DFT results

We ran PBEsol on Ag1 Cs4 O2 Rb1 Te1 (space group P4/mmm) (remark: doubtful) and found that its harmonic average of the effective mass of holes over crystal directions is 1.546 m0.
We ran LDA on BeCd3Se4 (space group I-42m) and found that its harmonic average of the effective mass of holes over crystal directions is 0.203 m0.
When ordered Ba₀.₅Sr₀.₅Au₂O₂ (space group I4̄m2) is calculated with SCAN+rVV10, the harmonic average of the effective mass of holes over crystal directions is 0.350 m0.
When Cu1 Na1 S1 (space group P6₃/mmc) is calculated with vdW-DF-cx, the harmonic average of the effective mass of holes over crystal directions is 0.249 m0.
We ran rSCAN on B1 Mg3 N3 (space group P4/mmm) (remark: doubtful) and found that its harmonic average of the effective mass of holes over crystal directions is 0.819 m0.
When Cu2 S2 Sn1 Te2 Zn1 (space group Fmm2) is calculated with HSE06, the harmonic average of the effective mass of holes over crystal directions is 0.250 m0.
We ran TM on Be3 Cd1 Se1 Te3 (space group R3m) and found that its harmonic average of the effective mass of holes over crystal directions is 0.379 m0.
We ran PBEsol on ordered FrNa₃Te₁.₅Se₀.₅ (space group Fmm2) and found that its harmonic average of the effective mass of holes over crystal directions is 1.297 m0, its G_H is 6.03 GPa, its polycrystalline Young's modulus (Hill) is 16.03 GPa, its ν_H is 0.330 and its polycrystalline longitudinal sound velocity is 2.473 km s⁻¹.
When ordered Mg₀.₅Hg₀.₂₅Zn₀.₂₅Te₀.₂₅Se₀.₇₅ (space group Pmm2) is calculated with LDA, the harmonic average of the effective mass of holes over crystal directions is 0.239 m0, the G_H is 16.98 GPa, the polycrystalline Young's modulus (Hill) is 46.02 GPa, the maximum phonon frequency at Γ (simulation cell) is 295.3 cm^-1, the ΔE_mix vs. Pmm2 Mg₂HgZnTe₄ and Pmm2 Mg₂HgZnSe₄ is 13.52 meV atom⁻¹ and the ν_H is 0.355.
We ran optB88-vdW on Ba1 F1 Na1 Se1 (space group P4/nmm) and found that its harmonic average of the effective mass of holes over crystal directions is 0.954 m0.
When At3 Y1 (space group Cmcm) is calculated with r2SCAN+D3(BJ), the harmonic average of the effective mass of holes over crystal directions is 0.602 m0.
We ran LDA on K2 Li2 Te4 Zr1 (space group C222) and found that its harmonic average of the effective mass of holes over crystal directions is 0.513 m0.